Computed values

r2SCAN+rVV10 shifted to the HSE06 gap gives Fr3GaO3 (C2/m) an E_onset (direct absorption, α = 1/μm) of 3.86 eV, a calculated energy difference ΔE (absorption onset minus band gap) of 0.33 eV, an E_onset (direct absorption, α = 10/μm) of 4.71 eV, a 589 nm absorption coefficient due to k-conserving transitions of 0.00 per μm and a photovoltaic efficiency limit of a 0.5 μm film from direct optical transitions of 0.2 %. r2SCAN+rVV10 predicts that C16H12N2O8Zn (Fdd2) has a C 2p orbital occupancy per atom of 2.6, an occupied C 2p band center relative to the valence band maximum of -5.10 eV, an O 2p orbital occupancy per atom of 4.8 and an occupied O 2p band center relative to the valence band maximum of -2.53 eV. r2SCAN shifted to the HSE06 gap gives CsBe2PH2 (Cmcm) an E_onset (direct absorption, α = 1/μm) of 4.02 eV, a calculated energy difference ΔE (absorption onset minus band gap) of 0.77 eV, an E_onset (direct absorption, α = 10/μm) of 4.33 eV, a 589 nm absorption coefficient due to k-conserving transitions of 0.00 per μm and a photovoltaic efficiency limit of a 0.5 μm film from direct optical transitions of 0.2 %. r2SCAN predicts that Li2ZnGeS4 (Pc) has a conduction-band effective mass normal to the (001) plane of 0.67 m0, an electron m* (∥ a) of 1.1 m0 and an electron effective mass along [010] of 2.8 m0.